Crystal & Symmetry & System & Theory & Remark & Result \\
\hline
CoAl & Pm-3m & randomly placed Co atoms on Al sites, 11.8 per 100 lattice sites, or 24% of the Al sites, begun with parallel moments, atoms at rest, averaged over directions, two spin channels in parallel & LDA + Kubo-Greenwood on PBEsol geometries & not checked against measurements; spin mixing could raise it severalfold; functionals differ widely on it & residual resistivity 104 μΩ cm; residual resistivity per defect concentration 8.8 μΩ cm per % of sites \\
tetragonal Al$_3$Nb intermetallic & I4/mmm & Nb randomly substituted for Al, D022 structure, 3.1 per 100 lattice sites, or 4% of the Al sites, atoms at rest, averaged over directions & LDA + Kubo-Greenwood on PBEsol geometries & not checked against measurements; over 15% unsure, as the sampled cells differ; the true value may be far higher, owing to localization; the host has few or slow carriers, so it may be off severalfold & residual resistivity 395 μΩ cm; residual resistivity per defect concentration 130 μΩ cm per % of sites \\
ZrN & Fm-3m & randomly placed H atoms on N sites, 2.9 per 100 lattice sites, or 6% of the N sites, atoms at rest, averaged over directions & r2SCAN + Kubo-Greenwood on PBEsol geometries & not checked against measurements & residual resistivity 31.4 μΩ cm; residual resistivity per defect concentration 11 μΩ cm per % of sites \\
orthorhombic TiSi$_2$ (titanium silicide) & Fddd & Si randomly substituted for Ti, 2.9 per 100 lattice sites, or 9% of the Ti sites, atoms at rest, averaged over directions & LDA + Kubo-Greenwood on PBEsol geometries & not checked against measurements & residual resistivity 58.7 μΩ cm; residual resistivity per defect concentration 21 μΩ cm per % of sites \\
orthorhombic Ni$_5$Al$_3$ intermetallic & Cmmm & disorder due to antisite defects, long-range order parameter 0.76, where 1 is ordered and 0 random, atoms at rest, averaged over directions & r2SCAN + Kubo-Greenwood on PBEsol geometries & not checked against measurements; a cell changed shape, which a film might not allow & residual resistivity 82.7 μΩ cm \\
hexagonal NbSi$_2$ (niobium silicide) & P6$_2$22 & randomly distributed Si vacancies, 12.2 per 100 lattice sites, or 18% of the Si sites, atoms at rest, averaged over directions & PBEsol + Kubo-Greenwood & not checked against measurements; many defects may have changed form on relaxing; not fully relaxed & residual resistivity 193 μΩ cm; residual resistivity per defect concentration 16 μΩ cm per % of sites \\
cubic Mo$_3$Al intermetallic & Pm$\bar{3}$n & Al randomly substituted for Mo, 12.0 per 100 lattice sites, or 16% of the Mo sites, atoms at rest, averaged over directions & LDA + Kubo-Greenwood on PBEsol geometries & not checked against measurements & residual resistivity 147 μΩ cm; residual resistivity per defect concentration 12 μΩ cm per % of sites \\
hexagonal WC (tungsten carbide) & P$\bar{6}$m2 & randomly distributed C vacancies, 2.9 per 100 lattice sites, or 6% of the C sites, atoms at rest, averaged over directions & LDA + Kubo-Greenwood on PBEsol geometries & not checked against measurements; over 15% unsure, as the sampled cells differ; the extrapolation to zero broadening is over 20% unsure & residual resistivity 56.9 μΩ cm; residual resistivity per defect concentration 19 μΩ cm per % of sites \\
monoclinic CuAl intermetallic & C2/m & randomly distributed Cu vacancies, 12.0 per 100 lattice sites, or 24% of the Cu sites, atoms at rest, averaged over directions & r2SCAN + Kubo-Greenwood on PBEsol geometries & not checked against measurements & residual resistivity 26.6 μΩ cm; residual resistivity per defect concentration 2.2 μΩ cm per % of sites \\
cubic Mo & Im$\bar{3}$m & random distribution of interstitial boron, 6.0 per 100 lattice sites, atoms at rest, averaged over directions & PBEsol + Kubo-Greenwood & not checked against measurements & residual resistivity 30.9 μΩ cm; residual resistivity per defect concentration 5.1 μΩ cm per % of sites \\
Cr3Si & Pm-3n & randomly placed Si atoms on Cr sites, 6.2 per 100 lattice sites, or 8% of the Cr sites, atoms at rest, averaged over directions & r2SCAN + Kubo-Greenwood on PBEsol geometries & not checked against measurements & residual resistivity 72.7 μΩ cm; residual resistivity per defect concentration 12 μΩ cm per % of sites \\
amorphous Mo65C35 & - & melt-quenched, atoms at rest & r2SCAN + Kubo-Greenwood on PBEsol geometries & this method missed its lab check on glasses; some light atoms bonded to each other; a learned potential made the glass & residual resistivity 139 μΩ cm \\
amorphous solid Al$_3$Lu & - & melt-quenched, atoms at rest & PBEsol + Kubo-Greenwood & the same calculation in r2SCAN missed its lab check on glasses; a learned potential made the glass & residual resistivity 105 μΩ cm \\
orthorhombic NiSi (nickel silicide) & Pnma & random distribution of interstitial hydrogen, 3.1 per 100 lattice sites, atoms at rest, averaged over directions & r2SCAN + Kubo-Greenwood on PBEsol geometries & not checked against measurements; the extrapolation to zero broadening is over 20% unsure; may be somewhat high, as the method gives the perfect crystal a resistivity too & residual resistivity 3.6 μΩ cm; residual resistivity per defect concentration 1.2 μΩ cm per % of sites \\
cubic Al$_3$Sc intermetallic & Pm$\bar{3}$m & random distribution of interstitial nitrogen, 2.9 per 100 lattice sites, atoms at rest, averaged over directions & r2SCAN + Kubo-Greenwood on PBEsol geometries & not checked against measurements; over 15% unsure, as the sampled cells differ & residual resistivity 43.7 μΩ cm; residual resistivity per defect concentration 15 μΩ cm per % of sites \\
hexagonal VSi$_2$ (vanadium silicide) & P6$_2$22 & Si randomly substituted for V, 12.2 per 100 lattice sites, or 37% of the V sites, atoms at rest, averaged over directions & LDA + Kubo-Greenwood on PBEsol geometries & not checked against measurements; the host has few or slow carriers, so it may be off severalfold; the lattice partly rebuilt itself on relaxing; not fully relaxed & residual resistivity 175 μΩ cm; residual resistivity per defect concentration 14 μΩ cm per % of sites \\